Computed values

[HISS] O vacancy near the amorphous HfO2/amorphous SiO2 interface (model 2), 1.0 Å into the amorphous HfO2 from interface 1, total charge 0, reaction: the O vacancy + H2 → 2 H on its cations (remark: one path at one site in one model; the H2 is bound to the site; not checked against measurements): energy of the reaction-path starting point relative to the neutral site and H2 at infinite separation = 0.54 eV, TS energy referenced to the separated reactants, neutral site and gas-phase H2 = 0.66 eV, final-state energy relative to the isolated neutral site and gas-phase H2 = -0.80 eV
[RPBE] an O vacancy near the interface of amorphous Al2O3 on monolayer MoS2, 2.1 Å into the amorphous Al2O3 from interface 1, total charge 0, reaction: the O vacancy + H2 → 2 H on its cations (remark: one path at one site in one model; may include a change elsewhere in the stack; not checked against measurements): energy of the reaction-path starting point relative to the neutral site and H2 at infinite separation = 0.71 eV, TS energy referenced to the separated reactants, neutral site and gas-phase H2 = 1.31 eV, final-state energy relative to the isolated neutral site and gas-phase H2 = 0.04 eV